DFT results

## Na2MgHgF6 in R3
DFT (LDA) results
volume: 12.7 Å³/atom

## BaPdO<sub>3</sub> in No. 12
DFT-PBEsol results
bulk modulus: 83 GPa

## In3AlSbAs3 in Amm2
DFT (LDA) results
remark: without LO-TO splitting
highest zone-center phonon: 339 cm-1

## La2CoRh2Ni in C2/m
DFT (r2SCAN) results
volume: 17.3 Å³/atom

## calcium pyrotantalate in No. 12
HSE03+SOC results
calculated band gap: 5.99 eV

## BaCd<sub>2</sub>PtSi in No. 107
DFT-PBEsol results
density of states within about 0.2 eV of the Fermi level: 0.454 states/eV per atom
shear modulus (Hill average): 27.00 GPa
Young's modulus (Hill average): 71.83 GPa
elastic constant C11: 109.9 GPa
elastic constant C12: 31.02 GPa
elastic constant C13: 62.69 GPa

## MgZr2O5 in Cmcm
DFT (r2SCAN) results
highest zone-centre vibration of the computed cell: 727.5 cm⁻¹

## ZnGaAlSeS2Te in P1
DFT (r2SCAN) results
remark: doubtful
electron effective mass: 0.23 m_e

## Bi<sub>4</sub>As<sub>2</sub>Se<sub>3</sub> in No. 164, -2% uniaxial strain along [1-100]
SevenNet-l3i5+D3(BJ) (machine-learned potential) results
energy relative to the unstrained cell: 1.534 meV/atom
uniaxial stress, positive in tension: -0.890 GPa

## Zr2TiAg in P42/mmc
hybrid DFT (HSE06) results
remark: doubtful: it includes the strain energy of another functional's geometry
formation energy: 0.09 eV/atom

## KC2N2I in C2/m
HSE06+BSE results
binding energy of the lowest direct exciton: 2.001 eV
energy of the lowest bright exciton: 4.385 eV
refractive index at 589 nm with excitons: 1.749

## Mg<sub>2</sub>ZnO<sub>3</sub> in No. 187, +2% biaxial strain in the (0001) plane
M06 results
calculated band gap: 4.25 eV

## FeCo2PdN in P4/mmm
hybrid DFT (HSE06) results
remark: without LO-TO splitting
highest zone-center phonon: 687 cm-1

## Au<sub>3</sub>Ni in No. 194
DFT (r2SCAN) results
resistivity at 300 K: 5.7 μΩ cm

## TiCuSi2 in P4/nmm
DFT (r2SCAN) results
density: 5.122 g/cm³
mean distance to the nearest neighbour: 2.484 Å
lattice constant a: 3.571 Å
lattice constant c: 8.522 Å
mean distance from the Ti site to its 12 nearest neighbours: 2.727 Å

## PtSnSb in No. 31
DFT-PBEsol results
longitudinal speed of sound in a polycrystal: 3.794 km/s
transverse speed of sound in a polycrystal: 1.818 km/s
elastic Debye temperature: 213.6 K